At the B3LYP-D4/C-PCM with 12 explicit outer waters level, aqueous [Pb(CH2N5)(H2O)4]⁺ (roughly square pyramidal, singlet, ligand bound by 1 ring N; ligand, in any protonation state: 5-aminotetrazolate) shows a dav(Pb–N_ring) of 2.503 Å, a mean Pb–O(aqua) distance of 2.612 Å, a number of solute–outer water hydrogen bonds with the solute as donor of 6 and a total number of HBs accepted from the outer solvating waters of 6.